DFT results

Calculations on neutral interstitial silicon in triclinic ordered Ge0.75Si0.25 [P-1] (32-atom cell, Ge-rich) with MACE-MPA-0 (machine-learned potential) yield an energy of formation of 3.12 eV.